Ir3Rh, slab model of the (111) surface, roughly 9 angstroms thick by HSE06 hybrid DFT (remark: doubtful) => mean density of states in a window of roughly ±0.2 eV centred on EF 0.835 states/eV per atom
Au6Ag2In(010) surface in C2/m, thickness t = 4.2 Å by HSE06 hybrid DFT (remark: doubtful) => mean density of states in a window of roughly ±0.2 eV centred on EF 0.263 states/eV per atom
RuIrO4(110) surface in I4_1md, thickness t = 11.2 Å by r²SCAN+rVV10 => mean density of states in a window of roughly ±0.2 eV centred on EF 0.616 states/eV per atom
Ca2Pd3(101) surface in P4/mbm, thickness t = 10.7 Å by MS-PBEl => mean density of states in a window of roughly ±0.2 eV centred on EF 0.367 states/eV per atom
HfZrRuRh(110) surface in F-43m, thickness t = 6.9 Å by optB88-vdW (remark: doubtful) => mean density of states in a window of roughly ±0.2 eV centred on EF 0.621 states/eV per atom
TaNbN(010) surface in P2_1/m, thickness t = 4.6 Å by DFT (PBEsol) => mean density of states in a window of roughly ±0.2 eV centred on EF 0.767 states/eV per atom
TaSn2Se6 in C2/m, 2D sheet, thickness 1 layer by HSE06+D3(BJ) => mean density of states in a window of roughly ±0.2 eV centred on EF 0.143 states/eV per atom
YZr3 in P6_3/mmc by r2SCAN meta-GGA => mean density of states in a window of roughly ±0.2 eV centred on EF 0.821 states/eV per atom
HfRhNiZn(100) surface in I-4m2, thickness t = 8.1 Å by HSE06 hybrid DFT => mean density of states in a window of roughly ±0.2 eV centred on EF 0.442 states/eV per atom
Rh3Cu(11-20) surface in R-3m, thickness t = 13.3 Å by vdW-DF-C09 => mean density of states in a window of roughly ±0.2 eV centred on EF 1.376 states/eV per atom
Ag7Al in I4/mmm by DFT (PBEsol) => mean density of states in a window of roughly ±0.2 eV centred on EF 0.264 states/eV per atom, GH 37.03 GPa, Hill-averaged Young's modulus 100.7 GPa, C11 146.2 GPa, C12 106.2 GPa, C13 106.2 GPa
MgHfAs2, slab model of the (11-20) surface, ~8 Å thick, indexed on the ordered crystal's axes, outermost As replaced by Sb by DFT (PBEsol) => mean density of states in a window of roughly ±0.2 eV centred on EF 0.329 states/eV per atom
CaIrSn(100) surface in P4/nmm, thickness t = 6.6 Å by TASK (remark: doubtful) => mean density of states in a window of roughly ±0.2 eV centred on EF 0.444 states/eV per atom
CaLaAuZn(110) surface in F-43m, thickness t = 10.3 Å by HSE06 hybrid DFT => mean density of states in a window of roughly ±0.2 eV centred on EF 0.679 states/eV per atom
Mg6AuGa in I4/mmm, (100) surface, 9.8 Å film by AM05 => mean density of states in a window of roughly ±0.2 eV centred on EF 0.347 states/eV per atom
NbNi2Te2Se in P2_1/m, 2D sheet, 2-layer by DFT-LDA => mean density of states in a window of roughly ±0.2 eV centred on EF 0.514 states/eV per atom
Y2Sb in P4/nmm by GAM => mean density of states in a window of roughly ±0.2 eV centred on EF 0.782 states/eV per atom
Sc6SiTe5 in C2/m, (010) surface, 18.3 Å film by optPBE-vdW => mean density of states in a window of roughly ±0.2 eV centred on EF 0.704 states/eV per atom
CuZn2Al(100) surface in I4/mmm, thickness t = 7.5 Å by rev-vdW-DF2 (remark: doubtful) => mean density of states in a window of roughly ±0.2 eV centred on EF 0.430 states/eV per atom
Ti4AuInC2 in P-6m2 by HSE03 => mean density of states in a window of roughly ±0.2 eV centred on EF 0.591 states/eV per atom
WRuNi2 in I-4m2 by r2SCAN meta-GGA => mean density of states in a window of roughly ±0.2 eV centred on EF 0.790 states/eV per atom, ⟨vF⟩ 3.027 10⁵ m/s
SnGe3C2 in P3m1, (11-20) surface, 7.2 Å film by r2SCAN meta-GGA => mean density of states in a window of roughly ±0.2 eV centred on EF 0.280 states/eV per atom
HfGe2 in P6_222 by DFT (PBEsol) => mean density of states in a window of roughly ±0.2 eV centred on EF 0.362 states/eV per atom
VW3CN3 in P3m1 by HSE06 hybrid DFT => mean density of states in a window of roughly ±0.2 eV centred on EF 0.374 states/eV per atom